crystal  space group  system  theory  remark  isotropic ¹¹⁵In hyperfine coupling a [MHz]  axial ¹¹⁵In hyperfine coupling b (A∥ = a + 2b) [MHz]
InP (indium monophosphide)  -  antisite P on the In sublattice next to antisite P on the In sublattice (PIn–PIn), charge +1, spin 1/2, about C1 symmetry, nucleus: In with 4 P at 2.54 to 2.67 Å, 2.55 Å from the atom with the most spin  PBEsol on HSE06 geometries  this charge is never the stable one; the isotropic part lacks core polarization  227  9.39
c-indium sesquioxide  -  Zn replacing In next to Zn replacing In (ZnIn–ZnIn), charge -1, spin 1/2, on the In site with 6 O at a mean 2.18 Å and the In site with 6 O at a mean 2.19 Å, about C1 symmetry, nucleus: In with 6 O at 2.14 to 2.21 Å, 3.97 Å from the atom with the most spin  DD-PBE0 on HSE06 geometries  this charge is never the stable one; the isotropic part lacks core polarization  -43.2  1.13
InGaZnO₄ (indium gallium zinc oxide)  P2/m, no. 10  Au replacing Ga (AuGa), Ga and Zn ordered in rows, charge -1, spin 1/2, about Cs symmetry, nucleus: In with 6 O at 2.15 to 2.22 Å, 3.64 Å from the atom with the most spin, mean of 2 alike  r²SCAN on HSE06 geometries  the isotropic part lacks core polarization  -5.14  0.60